First-principles data

HgIn2O4 (Fd-3m) by DFT-r2SCAN -> formation energy -1.42 eV per atom
Pt3ZnB (Cmcm, no. 63) by DFT-r2SCAN -> formation energy -0.34 eV per atom
LaRhCd3 (Pnma) by DFT-r2SCAN -> formation energy -0.40 eV per atom
ThTe2I2 (C2/m, no. 12) by rev-vdW-DF2 -> formation energy -0.99 eV per atom
Bi4As3Se (Pm, no. 6) by DFT-PBEsol -> formation energy -0.06 eV per atom
Ba2HfO4 (I4/mmm, no. 139) by DFT-r2SCAN -> formation energy -3.44 eV per atom
Ti2ZnC MAX phase by DFT-r2SCAN -> formation energy -0.62 eV per atom
InSnBr3 (R3c, no. 161) by DFT-HSE06 -> formation energy -0.78 eV per atom
Pr4Te3Se (Pm-3m) by r2SCAN+rVV10 -> formation energy -1.77 eV per atom
BiPdS (P2_13, no. 198) by DFT-r2SCAN -> formation energy -0.40 eV per atom
InGaTe (Imma) by DFT-r2SCAN -> formation energy -0.20 eV per atom
Cs3Na2I5 (Immm) by r2SCAN+rVV10 -> formation energy -1.65 eV per atom